{"formula": "monoclinic YBSe3", "sg": "P21/c, #14", "xc": "DFT-r2SCAN", "VB1–VB2 splitting [eV]": 0.04}
{"formula": "monoclinic Ga4GeSe7", "sg": "Pc, #7", "xc": "r2SCAN+rVV10", "VB1–VB2 splitting [eV]": 0.00}
{"formula": "CsKB8O12F2", "sg": "P321", "xc": "DFT-r2SCAN", "VB1–VB2 splitting [eV]": 0.00}
{"formula": "monoclinic C16H6S6", "sg": "C2/c, #15", "xc": "r2SCAN+rVV10", "VB1–VB2 splitting [eV]": 0.00}
{"formula": "monoclinic NaP3O8", "sg": "C2/m, #12", "xc": "DFT-r2SCAN", "VB1–VB2 splitting [eV]": 0.54}
{"formula": "C14H20BN", "sg": "P21/m", "xc": "r2SCAN+rVV10", "VB1–VB2 splitting [eV]": 0.10}
{"formula": "rhombohedral Na4SmTm3Te8", "sg": "R-3m, #166", "xc": "r2SCAN+rVV10", "VB1–VB2 splitting [eV]": 0.00}
{"formula": "monoclinic Tl5Ag3(P2S6)2", "sg": "C2/c, #15", "xc": "r2SCAN+rVV10", "VB1–VB2 splitting [eV]": 0.00}
{"formula": "orthorhombic ZnTe2O5", "sg": "Pbcn, #60", "xc": "DFT-r2SCAN", "VB1–VB2 splitting [eV]": 0.33}
{"formula": "tetragonal Li2RaGeS4", "sg": "I-42m, #121", "xc": "DFT-r2SCAN", "VB1–VB2 splitting [eV]": 0.23}
{"formula": "ZnInAsSe", "sg": "R3m", "xc": "r2SCAN+rVV10", "VB1–VB2 splitting [eV]": 0.00}
{"formula": "orthorhombic CaPd3O6", "sg": "Cmmm, #65", "xc": "DFT-r2SCAN", "VB1–VB2 splitting [eV]": 0.38}
{"formula": "trigonal YCdIO6", "sg": "P-31c, #163", "xc": "DFT-r2SCAN", "VB1–VB2 splitting [eV]": 0.00}
{"formula": "C14H13BN6ORuS", "sg": "P-1", "xc": "r2SCAN+rVV10", "VB1–VB2 splitting [eV]": 0.20}
{"formula": "rhombohedral Tl2Pb(TeO3)2", "sg": "R-3m, #166", "xc": "r2SCAN+rVV10", "VB1–VB2 splitting [eV]": 0.37}
{"formula": "orthorhombic CaReO4Cl·2H2O", "sg": "Cmcm, #63", "xc": "DFT-r2SCAN", "VB1–VB2 splitting [eV]": 0.00}
{"formula": "YSbTe", "sg": "Pnma", "xc": "r2SCAN+rVV10", "VB1–VB2 splitting [eV]": 0.00}
{"formula": "tetragonal Ta4Rh5Sb5", "sg": "I-4, #82", "xc": "DFT-r2SCAN", "VB1–VB2 splitting [eV]": 0.09}
{"formula": "orthorhombic C3H7NO7Zn", "sg": "P212121, #19", "xc": "r2SCAN+rVV10", "VB1–VB2 splitting [eV]": 0.00}
{"formula": "hexagonal CsTlY2Se4", "sg": "P-6m2, #187", "xc": "r2SCAN+rVV10", "VB1–VB2 splitting [eV]": 0.43}
{"formula": "monoclinic LaGaGe2O7", "sg": "P21/c, #14", "xc": "DFT-r2SCAN", "VB1–VB2 splitting [eV]": 0.00}
{"formula": "triclinic C10H17NO", "sg": "P-1, #2", "xc": "r2SCAN+rVV10", "VB1–VB2 splitting [eV]": 0.03}
{"formula": "monoclinic Na3AlSe3", "sg": "P21/c, #14", "xc": "r2SCAN+rVV10", "VB1–VB2 splitting [eV]": 0.00}
{"formula": "monoclinic Cs3RbCd2Ge2", "sg": "Pm, #6", "xc": "DFT-r2SCAN", "VB1–VB2 splitting [eV]": 0.55}